Simulation summary

HCN adsorbate on D0₂₃-type ZrAl3(110), Al termination by rev-vdW-DF2 (remark: this method missed its lab check on binding energies) → harmonic Gibbs free energy of adsorption at 10 Pa and 200 °C -0.64 eV, harmonic Gibbs free energy of adsorption at 10 Pa and 300 °C -0.38 eV, harmonic Gibbs free energy of adsorption at 10 Pa and 400 °C -0.12 eV
Si2 Ta1 (P6222), C40 crystal, shear plane (11-20), shear direction [0001], cell otherwise free to relax by r2SCAN → separation of the neighboring silicon atoms pulled apart most when sheared to 21.9% strain 2.733 Å, separation of the neighboring silicon atoms pulled apart most when sheared to 22.8% strain 2.675 Å, separation of the neighboring silicon atoms pulled apart most when sheared to 24.5% strain 2.642 Å
α-cristobalite SiO2(101) with 4.9 single silanols per nm², band of the Si-O stretch of O bonded to Si and Zn (one mode per cell) at the reacting site after the step O-SiMe3* + ZnEt2 → O-ZnEt* + SiMe3Et (earlier: SiMe3(NMe2) binds at O-H and loses NMe2 as HNMe2), 1.6 nm² cell by PBEsol (remark: not checked against measurements; the product may have lower forms; rough, from few k-points) → IR intensity per cell summed over both in-plane directions 280 km/mol
gas-phase dissociative ionization e⁻ + HfCl2(NMe2)2 → HfCl2(NMe2) + NMe2⁺ (rearranged) + 2 e⁻ by PBE0-D3(BJ)//ωB97X-D3(BJ) (remark: not checked against measurements) → thermodynamic energy threshold E_thr at 0 K 9.90 eV
amorphous Ga-Zn oxide (Ga:Zn = 1:2), Zn atom (bonded to 3 O; to 4 O without the defect; 1.86 Å from the defect) at an O vacancy (charge 0; the missing O was bonded to 1 Ga and 3 Zn; nearest metals Zn at 1.7 Å, Zn at 1.8 Å, Zn at 1.9 Å, Ga at 3.0 Å and Zn at 3.2 Å) by r2SCAN (remark: not checked against measurements; a learned potential made the glass; includes a lasting rearrangement of the glass; with the core hole its sign may differ) → initial-state contribution to the Zn 1s binding energy shift from the average over Zn atoms in the defect-free film 0.17 eV, initial-state Zn 1s core-level binding energy shift relative to the same atom in the defect-free structure 0.53 eV
the reaction Co(EtCp)2* → Co(cyclo[C(CHCH3)CHCHCHCH])(EtCp)* + H* on Si-terminated CoSi2(111) precovered with 16.1 Si per nm², 1.49 nm² cell by rev-vdW-DF2 (remark: this method missed its lab check on clean surfaces' barriers) → forward barrier E_a,fwd, referenced to the adsorbed reactant 1.27 eV, transition-state energy referenced to the vapor-phase reactant -0.47 eV
third transition state in the aqueous cleavage of the Si-B bond of SiF3-BH3⁻ (a cluster model of boron-doped silicon) by HF2⁻, 3 further explicit waters, etchant at 1 mol/L, associative path; at this point: Si-B breaks by ωB97M-V/SMD//B3LYP-D4 (remark: continuum solvation is poor at so high a charge) → Si-B Wiberg bond order (bond to the leaving group) 0.19, q_IAO(central Si) 2.06 e, IAO charge on the leaving B -0.34 e
Pt-doped Cu Σ5 (210)[001] symmetric tilt grain boundary (fcc), one solute per 0.86 nm² of boundary area by RPBE (remark: the same calculation in r2SCAN missed its lab check) → impurity segregation energy from substitutional solution in bulk copper, energetically most favourable site (negative if bound) -0.21 eV
m-ZrO2, Se dopant on an O site (SeO), charge +3, spin 1/2, on the O site with 3 Zr at a mean 2.09 Å, about C1 symmetry, nucleus: Se with 2 O at 1.90 to 2.04 Å and 4 Zr at 2.58 to 3.03 Å, part of the defect and with the most spin by HSE06 (remark: this charge is never the stable one) → net unpaired spin inside the atomic Voronoi polyhedron 0.482 electrons, s-projected spin magnetization within the atom's PAW sphere 0.033 electrons, l = 1 component of the spin population in the atom's PAW sphere 0.311 electrons, atomic d spin population ρ_d (PAW sphere) 0.011 electrons
C1 Si1 (F-43m), C vacancy at the Si core of the 30° Shockley partial, Burgers vector 1/6⟨112⟩, line along ⟨110⟩, glide plane (111), core structure: glide set, with its core atoms paired along the line, one defect per 12.3 Å of line by HSE06 on r²SCAN geometries (remark: not checked against measurements) → most stable charge state at the dislocation core with the Fermi level at mid-gap 1 e, equilibrium charge state q in the bulk for E_F = E_VBM + E_g/2 2 e, (+2/+1) transition level above the bulk valence band maximum for the defect at the dislocation core 1.03 eV, (+1/0) transition level above the bulk valence band maximum for the defect at the dislocation core 1.18 eV, bulk defect level (+2/+1) above E_v 1.75 eV, bulk defect level (+1/0) above E_v 1.82 eV
hydroxylated m-HfO2(001) (7.6 bridging OH nm⁻²), reaction O-H* + (O)2GaMe* → (O)3Ga* + CH4 (later ligand exchange; following O-H* + GaMe3 → O-GaMe2* + CH4 and then O-H* + O-GaMe2* → (O)2GaMe* + CH4; the grafted Ga is bonded to three O of the surface), 1.06 nm² surface cell by rev-vdW-DF2//r²SCAN+rVV10 (remark: r2SCAN+rVV10 missed its lab check on barriers; a higher saddle may lie on the way; may be largely strain) → energy barrier 2.29 eV, ΔE‡_rev (adsorbed products → TS) 0.88 eV
hydroxylated α-Al2O3(0001) surface bearing 15.3 bridging OH per nm², reaction O-Ta(NtBu)(NEt2)2* + H2O → O-Ta(NtBu)(NEt2)(OH)* + HNEt2 (co-reactant's ligand exchange; following O-H* + Ta(NtBu)(NEt2)3 → O-Ta(NtBu)(NEt2)2* + HNEt2; the grafted Ta is bonded to one O and two OH of the surface), 1.37 nm² surface cell by HSE06-D3(BJ)//r²SCAN+rVV10 (remark: not checked against measurements; includes a rearrangement after desorption) → energy of desorption of the volatile reaction product -0.30 eV
Te-site S in free-standing GaTe single layer by HSE06 (remark: the defect holds the carrier little better than the perfect sheet does; such values missed their lab check) → (1+/0) defect level above the top of the valence band -0.29 eV, (1+/0) defect level below the bottom of the conduction band 2.47 eV, vacuum-aligned ε(+1/0) -6.02 eV
gaseous Hf(NCO), name: (isocyanato)hafnium by binary-encounter-Bethe (BEB) theory on G0W0 levels//ωB97X-D3(BJ) (remark: not checked against measurements) → electron-impact ionisation rate coefficient for Maxwellian electrons at kT = 2 eV 1.8e-15 m³/s, electron-impact ionisation rate coefficient for Maxwellian electrons at kT = 3 eV 8.1e-15 m³/s, electron-impact ionisation rate coefficient for Maxwellian electrons at kT = 5 eV 3.1e-14 m³/s, electron-impact ionisation rate coefficient for Maxwellian electrons at kT = 10 eV 1.1e-13 m³/s
β-Ga2O3 (C2/m), Cl on O's site next to S on O's site, charge +1, on the O site with 3 Ga at 1.84 to 1.94 Å by r2SCAN (remark: such values missed their lab check) → O 1s binding energy shift relative to defect-free bulk in the initial-state approximation (single atom 3.8 Å from the defect centre) 0.34 eV, initial-state O 1s core-level binding-energy shift relative to the perfect crystal, averaged over 2 atoms 3.9 Å from the defect center 0.14 eV, O 1s binding energy shift relative to defect-free bulk in the initial-state approximation (single atom 4.0 Å from the defect centre) 0.13 eV, O 1s binding energy shift relative to defect-free bulk in the initial-state approximation (single atom 4.1 Å from the defect centre) 0.55 eV
gas-phase reaction of Sn(N(CH3)2)4 with SiH4 to form Sn(N(CH3)2)3(SiH3) and HN(CH3)2 by transition-state theory with Eckart tunneling on r²SCAN-D4//ωB97X-D3(BJ) (remark: not checked against measurements) → common logarithm of the high-pressure limiting rate coefficient in cm³ molecule⁻¹ s⁻¹ at 100 °C -26.5, common logarithm of the high-pressure limiting rate coefficient in cm³ molecule⁻¹ s⁻¹ at 200 °C -23.5, common logarithm of the high-pressure limiting rate coefficient in cm³ molecule⁻¹ s⁻¹ at 300 °C -21.4, common logarithm of the high-pressure limiting rate coefficient in cm³ molecule⁻¹ s⁻¹ at 400 °C -20.0